Calculated properties

Calculations on the reaction O-H* + Ru(EtCp)(dmpd) → O-Ru(EtCp)* + Hdmpd (Ru(EtCp)(dmpd) = (2,4-dimethylpentadienyl)(ethylcyclopentadienyl)ruthenium) at a full inhibitor layer of trimethoxy(propyl)silane (bound by Si(nPr)(OMe)3 + H* → SiC5H13O2* + CH4O; 2.8 per nm²), less one molecule per cell, on amorphous SiO2 with 4.1×10¹⁴ OH/cm² (in-plane cell area 1.45 nm²) with optB88-vdW//r2SCAN+rVV10 (remark: not checked against measurements; one patch of a glass that a learned potential made; the slab has a lower form) yield a transition-state energy (relative to the separated reactants) of -0.12 eV, an activation barrier (from the adsorbed state) of 1.12 eV, a shift of the transition-state energy by the inhibitor (inhibited less uninhibited surface, each at its best site) of 0.71 eV, a reaction energy (from the separated reactants to the adsorbed products) of -0.38 eV and a reaction energy (from the separated reactants to the separated products) of 1.25 eV.